Simulation summary

low-density a-InGaZnO₄ (ρ = 5.24 g/cm³), Ga atom (bonded to 4 O; 2.89 Å from the defect) at an O vacancy holding one H (charge +1; as H on metal; the missing O was bonded to 1 In, 1 Ga and 1 Zn; nearest metals Zn at 1.9 Å, In at 2.2 Å, Zn at 2.7 Å, Ga at 2.9 Å and In at 3.2 Å) | HSE06 on r²SCAN geometries (remark: such values missed their lab check; a learned potential made the glass) | ⁷¹Ga C_Q: 27.4 MHz